Calculated properties

RPBE gives Cl substituting for Al at the Σ5 (310)[001] symmetric tilt grain boundary in CsCl-type NiAl (1.29 solute atoms per nm²) (remark: not checked against measurements) an energy of segregation from the same kind of site in bulk NiAl to the most stable site (negative if bound) of -1.83 eV.